First-principles data

formula & space group & case & theory & remark & result \\
\hline
Pt3PdLu4P4 & #42 & - & PBEsol & - & D(E) averaged from about 0.4 eV below to about 0.4 eV above EF 0.374 states/eV per atom; shear modulus (VRH average) 48.38 GPa; Young's modulus (Voigt–Reuss–Hill average) 130.1 GPa; max. Γ phonon freq. (computed cell) 385.3 cm-1; mixing enthalpy with respect to P-6m2 LuPtP and P-6m2 LuPdP 0.333 meV/atom; VRH Poisson's ratio 0.344 \\
AlLiS2 & #166 & - & r²SCAN & - & softest optical mode frequency at q = 0 (negative if unstable) -155.0 cm-1; one-third of the trace of the high-frequency dielectric tensor 4.540; isotropically averaged refractive index n(λ → ∞) 2.131; Δn (ne − no) -0.275 \\
InLa2CaS & #123 & - & r²SCAN & - & ΔHf -1.11 eV per atom \\
RhNiY & #187 & using the YNiCu cell parameters & PBEsol & - & computed electronic band gap 0.00 eV \\
Ti5Te & #65 & P = 12 GPa & SG4 & - & volume per atom 15.7 A^3/atom \\
IrBa & #166 & P = 4 GPa & HSE06 & doubtful & spin polarization near the Fermi level -27.82 % \\
NbInO4 & #216 & - & WC & - & computed smallest direct gap 4.491 eV \\
Au3TlTiS4 & P-43m & - & PBEsol+DMFT & - & computed electronic band gap 1.07 eV \\
AlZn8 & #139 & - & SevenNet-l3i5 (machine-learned potential) & without LO-TO splitting & top zone-centre optical mode 215 cm-1 \\
Al3P2Sb & I-4m2 & +2% biaxial strain in the (001) plane, other dimensions held & HSE06 & - & computed smallest direct gap 1.876 eV \\
CdZnMgGe3As6 & #1 & - & PET-OMat-S (machine-learned potential) & - & shear sound speed (polycrystalline) 2.344 km/s; Debye temperature from elastic constants 265.2 K \\
SbNbO4 & #36 & biaxial ε∥ = -1.6%, (001) plane & PET-MAD-S 1.6+D3(BJ) (machine-learned potential) & - & strain energy 5.085 meV/atom; average in-plane stress (tensile positive) -3.753 GPa \\